crystal & space group & theory & calculated band-gap energy [eV] \\
\hline
Ti2NbCN2 & I4mm & SCAN & 0.00 \\